r²SCAN gives Ta2TiCN2 (No. 6) an average DOS within approximately ±0.2 eV of the Fermi level of 0.339 states/eV per atom. PBE gives AgIn (No. 12) an average DOS within approximately ±0.2 eV of the Fermi level of 0.382 states/eV per atom, a mean carrier speed at the Fermi energy of 10.84 10⁵ m/s, an unscreened plasma energy averaged over polarisation directions of 8.880 eV and an orientationally averaged ρλ figure of merit of 8.456 10⁻¹⁶ Ω m².